Simulation summary

| compound | system | method | remark | effective formation energy (against the bulk, stoichiometric crystal at 300 °C) [eV] |
|---|---|---|---|---|
| Si adatom on the mixed Hf/Si-terminated HfSi(110) surface (FeB structure) | non-reconstructed surface | RPBE | not checked against measurements; another, rearranged cut of this plane is lower; this ideal face wouldn't be stable in equilibrium | -0.17 |